Simulation summary

With DFT (PBEsol), we obtain for the (0001) surface of Pd2TeSe6 (P-31m) (4.8 Å film) a mean distance to the closest neighbouring atom of 2.556 angstrom, a film thickness t from the outermost nuclear positions of 2.714 angstrom and a minimum atomic pair distance r_min of 2.524 angstrom.